DFT results

According to PBEsol, CrMnO4 (P21/m) (-1.6% uniaxial strain along [001]) has a lattice parameter along the a axis of 4.684 Å, a b-axis lattice constant of 2.875 Å, a cell length c of 8.971 Å, a ρ of 4.700 g/cm3, a mean nearest-neighbour distance of 1.877 Å and a shortest O–neighbor distance in the first coordination shell of 1.867 Å. At the PBEsol level, CSi3 (P3m1) (-2.4% uniaxial strain along [0001]) shows a lattice parameter along the a axis of 3.390 Å, a cell length c of 5.782 Å, a ρ of 2.778 g/cm3, a mean nearest-neighbour distance of 2.010 Å, a shortest Si–neighbor distance in the first coordination shell of 1.896 Å and a longest Si–X distance (X = first-shell neighbor) of 2.316 Å. As measured, unstrained IrO2 (C4 (rutile) type, P42/mnm) has a = 4.5, c = 3.15 Å. As measured, unstrained IrO2 (P42/mnm) has a density of 11.7 g/cm³. According to r²SCAN, rutile-type iridium dioxide (-2% uniaxial strain along [001]) has a lattice parameter along the a axis of 4.520 Å, a cell length c of 3.099 Å, a ρ of 11.76 g/cm3, a mean nearest-neighbour distance of 1.958 Å, a shortest Ir–neighbor distance in the first coordination shell of 1.958 Å and a longest Ir–X distance (X = first-shell neighbor) of 1.983 Å. At the PBE level, magnesium zinc oxide (MgZnO2) (Cm) shows a lattice parameter along the a axis of 21.65 Å, a b-axis lattice constant of 3.302 Å, a cell length c of 5.695 Å, a ρ of 4.114 g/cm3, a mean nearest-neighbour distance of 1.991 Å and a β (conventional cell) of 105.1 degrees. According to rev-vdW-DF2, Ge7SiC8 (P3m1) (-0.8% biaxial strain in the (0001) plane) has a lattice parameter along the a axis of 2.965 Å, a cell length c of 26.72 Å, a ρ of 5.161 g/cm3, a mean nearest-neighbour distance of 1.884 Å, a shortest Si–neighbor distance in the first coordination shell of 1.824 Å and a longest Si–X distance (X = first-shell neighbor) of 1.912 Å. According to r²SCAN, tantalum tungsten chromium nitride (TaWCrN3) (P3m1) has a lattice parameter along the a axis of 2.886 Å, a cell length c of 8.440 Å, a ρ of 12.52 g/cm3 and a mean nearest-neighbour distance of 2.121 Å. According to r²SCAN, sodium lithium scandium chloride (Na2LiScCl6) (Fm-3m) has a lattice parameter along the a axis of 9.878 Å, a ρ of 2.140 g/cm3 and a mean nearest-neighbour distance of 2.671 Å. Experiment gives unstrained Cs2TiF6 (P-3m1) a density of 4.1 g/cm³. Experiment gives unstrained Cs2TiF6 (hexagonal, P-3m1) a = 6.15, c = 4.96 Å (X-ray diffraction). According to r²SCAN, caesium hexafluorotitanate (P-3m1) (-1.2% uniaxial strain along [1-100]) has a lattice parameter along the a axis of 6.157 Å, a cell length c of 4.974 Å, a ρ of 4.313 g/cm3, a mean nearest-neighbour distance of 2.157 Å, a shortest F–neighbor distance in the first coordination shell of 1.883 Å and a longest F–X distance (X = first-shell neighbor) of 1.884 Å. At the PBE level, VF2Cl (P4/mmm) (+1.5% biaxial strain in the (110) plane) shows a lattice parameter along the a axis of 3.893 Å, a cell length c of 4.848 Å, a ρ of 2.812 g/cm3, a mean nearest-neighbour distance of 2.066 Å, a shortest Cl–neighbor distance in the first coordination shell of 2.424 Å and a longest Cl–X distance (X = first-shell neighbor) of 2.424 Å. At the PBEsol level, KLiNb2O6 (R32) shows a lattice parameter along the a axis of 5.476 Å, a cell length c of 13.75 Å, a ρ of 4.574 g/cm3 and a mean nearest-neighbour distance of 2.068 Å. At the PBE+U level, manganese nickel oxide (MnNi2O3) (Immm) shows a lattice parameter along the a axis of 3.039 Å, a b-axis lattice constant of 4.308 Å and a cell length c of 9.142 Å. At the PBEsol level, GdYbAl2O6 (P-3m1) (at 2.5 GPa) shows a lattice parameter along the a axis of 3.418 Å, a cell length c of 11.35 Å, a ρ of 6.946 g/cm3, a mean nearest-neighbour distance of 1.921 Å, a shortest Al–neighbor distance in the first coordination shell of 1.798 Å and a longest Al–X distance (X = first-shell neighbor) of 1.973 Å. At the PBE level, gallium vanadium carbide (GaVC2) (P3m1) (-1% biaxial strain in the (0001) plane) shows a lattice parameter along the a axis of 3.273 Å, a cell length c of 16.04 Å, a ρ of 4.844 g/cm3, a mean nearest-neighbour distance of 1.936 Å, a shortest V–neighbor distance in the first coordination shell of 1.799 Å and a longest V–X distance (X = first-shell neighbor) of 2.001 Å. At the PBEsol level, a 2D sheet of BiSbTe3 shows a lattice parameter along the a axis of 4.281 Å, a mean nearest-neighbour distance of 3.033 Å, a separation of the outermost nuclei along the surface normal of 7.424 Å, a shortest Te–neighbor distance in the first coordination shell of 2.982 Å and a longest Te–X distance (X = first-shell neighbor) of 3.219 Å. According to PBE, Ag6AlBi intermetallic (Pmm2) (-0.75% uniaxial strain along [010]) has a lattice parameter along the a axis of 4.726 Å, a b-axis lattice constant of 6.479 Å, a cell length c of 5.032 Å, a ρ of 9.518 g/cm3, a mean nearest-neighbour distance of 2.886 Å and a shortest Al–neighbor distance in the first coordination shell of 2.874 Å. According to PBEsol, Ta2WMo2 intermetallic (I4mm) has a lattice parameter along the a axis of 3.179 Å, a cell length c of 15.97 Å, a ρ of 15.17 g/cm3, a mean nearest-neighbour distance of 2.731 Å, a shortest W–neighbor distance in the first coordination shell of 2.704 Å and a longest W–X distance (X = first-shell neighbor) of 3.248 Å.